Simulation summary

Formula; Symmetry; System; Theory; Remark; Energy of formation [eV]
Y6UO12; R-3; neutral interstitial lithium, 38-atom supercell, referenced to the pure elements; PET-OMat-S (machine-learned potential); -; -1.22
CaFeSbO5; C2/c; neutral Ca vacancy, 32-atom cell, from the pure elements; hybrid DFT (HSE06); doubtful: it includes the strain energy of another functional's geometry; 10.74
Ag6SnSb; P4/mmm; neutral Sn vacancy, 32-atom cell, from the pure elements; hybrid DFT (HSE06); doubtful: it includes the strain energy of another functional's geometry; 0.83
AlNbO4; C2/c; neutral vacancy on the niobium sublattice, 24-atom supercell, referenced to the pure elements; r²SCAN+D3(BJ); -; 17.09
BaCaCdSb2; Cmc2_1; neutral antisite antimony on the cadmium sublattice, 30-atom supercell, referenced to the pure elements; r²SCAN+D3(BJ)-ATM; doubtful: it includes the strain energy of another functional's geometry; 1.76
CdHg5S6; P1; neutral Hg-on-S antisite (next to 2 Hg), 24-atom cell, from the pure elements; MACE-MPA-0+D3(BJ) (machine-learned potential); -; 1.29
MgCd2Se3; Cm; neutral native cadmium interstitial, 24-atom supercell, referenced to the pure elements; DFT (r2SCAN); -; 2.82
Zr3Ti2Pt3; P6_3/mcm; neutral native zirconium interstitial, 32-atom supercell, referenced to the pure elements; hybrid DFT (HSE06); doubtful: it includes the strain energy of another functional's geometry; 3.18
Ru2CoNi3Al6; P3m1; neutral vacancy on the nickel sublattice (site 1 of 3), 36-atom supercell, referenced to the pure elements; DFT (r2SCAN); -; 0.79
ordered NbMoS3.5Se0.5; Pm; neutral vacancy on the sulfur sublattice (site 1 of 7), 24-atom supercell, referenced to the pure elements; rVV10; -; 3.02
Mg3RhPt2; P-3m1; neutral Pt vacancy (site 2 of 3), 48-atom cell, from the pure elements; hybrid DFT (HSE06); doubtful: it includes the strain energy of another functional's geometry; 2.08
Mg9In4; I4/m; neutral vacancy on the magnesium sublattice (site 1 of 3), Mg-rich environment, 39 atoms per supercell; r²SCAN+SOC; doubtful: it includes the strain energy of another functional's geometry; 0.68
Zr3Pt4Sb4; I-42m; neutral antisite zirconium on the antimony sublattice (4-fold site), 33-atom supercell, referenced to the pure elements; MACE-MPA-0 (machine-learned potential); -; 1.25
La2RhAl4Ge2; C2/m; neutral interstitial hydrogen, 36-atom supercell, referenced to the pure elements; DFT (PBEsol); -; -0.70
Hf2TiSnS8; P3m1; neutral vacancy on the sulfur sublattice (site 4 of 8), 36-atom supercell, referenced to the pure elements; HSE06+D3(BJ); doubtful: it includes the strain energy of another functional's geometry; 2.15
Mg2Pb5S7; C2/m; neutral S-on-Pb antisite (site 2 of 3), 42-atom cell, from the pure elements; DFT-LDA; doubtful: it includes the strain energy of another functional's geometry; 2.53
Sn2F3Cl; P213; neutral Cl vacancy, 24-atom cell, from the pure elements; hybrid DFT (HSE06); -; 3.57
SrScPd2Al; I-4m2; neutral native strontium interstitial, 25-atom supercell, referenced to the pure elements; DFT (r2SCAN); -; 3.65
Ti2TaMo2; R-3m; neutral antisite molybdenum on the tantalum sublattice, 35-atom supercell, referenced to the pure elements; BEEF-vdW; doubtful: it includes the strain energy of another functional's geometry; 0.11
Ba2PdSn3; Fmmm; neutral vacancy on the palladium sublattice, 24-atom supercell, referenced to the pure elements; PET-OMat-S (machine-learned potential); -; 1.28
Zn4S3Te; Amm2; neutral S vacancy (site 1 of 2), 32-atom cell, from the pure elements; hybrid DFT (HSE06); -; 3.35
ZrNb2Fe9; R-3m; neutral N interstitial, 36-atom cell, from the pure elements; MACE-MPA-0 (machine-learned potential); -; -0.20
YRuP; P-62m; neutral vacancy on the ruthenium sublattice, 27-atom supercell, referenced to the pure elements; PET-MAD-S 1.6 (machine-learned potential); -; 1.04
In4NP3; P3m1; neutral vacancy on the phosphorus sublattice (site 3 of 3), 32-atom supercell, referenced to the pure elements; r²SCAN+D4; doubtful; 2.33